First-principles data

* ZrNa2SeS2 [C2/m]: DFT-r2SCAN Zr 4d electron count per atom (filled states) 2.5, Se 4p electron count per atom (filled states) 5.0, centre of gravity of the occupied Se 4p states with respect to the top of the valence band -1.54 eV, S 3p electron count per atom (filled states) 4.9, centre of gravity of the occupied S 3p states with respect to the top of the valence band -2.04 eV
* AuTeSe [P3m1]: r2SCAN+rVV10 CIE 1976 lightness 94, a* coordinate in CIELAB color space -1, CIELAB b* 6, C* value in CIELAB color space 6